First-principles data

| compound | symmetry | system | method | remark | surface energy [J/m2] | lab value |
|---|---|---|---|---|---|---|
| (11-20)-oriented Ti$_{2}$CN surface | R-3m, no. 166 | 7.5 Å slab | r²SCAN+D3(BJ)-ATM | - | 3.69 | - |
| (11-20)-oriented CuSrSb surface | P6$_{3}$/mmc, no. 194 | 4.5 Å slab | WC | - | 0.95 | - |
| (100)-oriented beta-AlGaO$_{3}$ surface | - | 17.7 Å slab | DFT-PBEsol | - | 0.56 | - |
| (100)-oriented lanthanum aluminium oxide surface | I4/mcm, no. 140 | 8.1 Å slab | DFT-PBE | - | 1.16 | - |
| (11-20)-oriented beta-tungsten silicide surface | - | 5.3 Å slab | DFT-PBEsol | - | 2.46 | - |
| Cr | Im-3m | (111) surface, 8.9 Å film | DFT-r2SCAN | - | 3.71 | Cr (Im-3m): mean surface energy 2.3 J/m² (solid at melting point) |
| (100)-oriented SnCuMn$_{2}$ surface | Ama2, no. 40 | 8.6 Å slab | rev-vdW-DF2 | doubtful: it includes the strain energy of another functional's geometry | 1.43 | - |
| (001)-oriented rock-salt yttrium monoantimonide surface | Fm-3m, no. 225 | 18.6 Å slab | revPBE | doubtful: it includes the strain energy of another functional's geometry | 0.46 | - |
| (001)-oriented zinc tin trioxide surface | C2/m, no. 12 | 15.3 Å slab | WC | doubtful: it includes the strain energy of another functional's geometry | 0.96 | - |
| (001)-oriented rock-salt lutetium monobismuthide surface | Fm-3m, no. 225 | 15.3 Å slab | MACE-MPA-0 (machine-learned potential) | - | 0.44 | - |
| (110)-oriented B2 AlIr surface | - | 10.5 Å slab | DFT-PBE | doubtful: it includes the strain energy of another functional's geometry | 1.83 | - |
| (010)-oriented LaAsTe surface | Pnma, no. 62 | 8.3 Å slab | DFT-PBEsol | - | 0.90 | - |